Calculated properties

Task: estimate the r²SCAN shifted to the HSE06 gap result for monoclinic LiVO8I2 [P21/c].
Answer: real part of the refractive index for E ∥ b at 589 nm 2.03, RI at 589 nm (close to the ab-plane normal) 2.21 and refractive index for 589 nm light polarised at an angle of 8° to the a-axis 2.31

Task: estimate the r²SCAN shifted to the HSE06 gap+SOC result for tetragonal yttrium oxyiodide [P4/nmm].
Answer: ordinary-ray index of refraction at a wavelength of 589 nm 2.23 and refractive index at 589 nm for light polarized along c 2.09

Q: What does r²SCAN+U shifted to the HSE06 gap give for K2FeCr2O8·2H2O [P-1]?
A: The n(589 nm) nearly ⊥ bc is 1.60, the 589 nm refractive index for polarization 26° off the c-axis is 1.96 and the refractive index n at 45° from [010] (λ = 589 nm) is 2.11.

Q: What does r²SCAN+rVV10 shifted to the HSE06 gap give for triclinic C4H9NO2S [P-1]?
A: The 589 nm refractive index for polarization 35° off the c-axis is 1.64, the refractive index n at 23° from [010] (λ = 589 nm) is 1.68 and the refractive index for 589 nm light polarised at an angle of 25° to the a-axis is 1.78.

Task: estimate the r²SCAN shifted to the HSE06 gap result for hexagonal lithium niobite [P63/mmc].
Answer: ordinary-ray index of refraction at a wavelength of 589 nm 3.52 and refractive index at 589 nm for light polarized along c 2.16

Task: estimate the r²SCAN+rVV10 shifted to the HSE06 gap result for rhombohedral Bi2PbPo2S2 [R-3m].
Answer: ordinary-ray index of refraction at a wavelength of 589 nm 6.42 and refractive index at 589 nm for light polarized along c 5.42

Q: What does r²SCAN shifted to the HSE06 gap give for orthorhombic Na2LuMoO8P [Ibca]?
A: The RI at 589 nm (along a) is 1.76, the real part of the refractive index for E ∥ b at 589 nm is 1.80 and the refractive index at 589 nm for light polarized along c is 1.77.

Q: What does r²SCAN shifted to the HSE06 gap give for monoclinic InPdLa2O6 [P21/c]?
A: The refractive index for 589 nm light polarised at an angle of 27° to the a-axis is 2.68, the 589 nm refractive index for polarization 61° off the c-axis is 2.77 and the refractive index n at 9° from [010] (λ = 589 nm) is 3.10.